Calculated properties

Al2PN (Cm, monoclinic), O_P (site 1 of 2), 1/9 substitution; PBEsol+D3(BJ) (remark: doubtful: the moment doesn't fit the electron count, so bands are partly filled on this k-mesh); net spin moment of the cell 0.780 μB; largest spin moment on one atom 0.041 μB
YSc2N (R-3m), (11-20) surface, 4.9 Å film; DFT-LDA; density of states within about 0.2 eV of the Fermi level 1.342 states/eV per atom
InGa4Al2As7 (R3m, rhombohedral), Al_As (q = 0) (site 1 of 7), supercell of 42 atoms; r2SCAN meta-GGA; mean outward shift of the defect site's first shell of neighbours 0.015 Å; largest shift of a host atom 0.068 Å
Cu2NiSnO4 (P2/m), neutral O interstitial, 32-atom cell, from the pure elements; N12 (remark: doubtful: it includes the strain energy of another functional's geometry); defect formation energy 0.14 eV
La2NBi(100) (P4/nmm, tetragonal), 9.5 Å slab; HSE06 hybrid DFT; calculated smallest direct gap 0.888 eV
Ru7B3 (P63mc, hexagonal), P_B, 1/12 substitution; MACE-MPA-0 (machine-learned potential); substitution energy -0.40 eV
CaIrAl4Si2 (P4/mmm, tetragonal), Ni_Si, 1/8 substitution; DFT-LDA; substitution energy -0.67 eV
ordered Y4In1.5Ga0.5O (Pm, monoclinic); r2SCAN meta-GGA; volume 25.9 Å³ per atom
Bi3SbSe8 (P1); r2SCAN+D3(BJ); hole mass (harmonic mean over directions) 0.654 m_e; energy of mixing from SbSe2 and BiSe2 in the C2/m structure 0.873 meV/atom
Bi2Sb4STe8 (Cm, monoclinic), 2D sheet, 1 monolayer; rVV10; electron affinity 4.64 eV
Sr2InSn (P21/m, monoclinic); DFT (PBEsol); volume 34.3 Å³ per atom
ZrNi4P2 (P42/mnm, tetragonal), W_Zr, 1/4 substitution; r2SCAN+SOC; substitution energy 3.58 eV
LaPdCuSn2(100) (P21/m, monoclinic), 9.1 Å slab; HSE06 hybrid DFT; calculated band gap 0.00 eV
CrIn2S4 (Imma, orthorhombic); r2SCAN meta-GGA; volume 21.8 Å³ per atom
rutile PbO2(110), 10.6 Å slab; r2SCAN meta-GGA; mean distance to the nearest neighbour 2.134 Å; distance between the film's outermost nuclei 9.751 Å; shortest distance between two atoms 2.108 Å
HfZr2Ti4N7 (R3m); DFT-LDA; density of states within about 0.4 eV of the Fermi level 0.385 states/eV per atom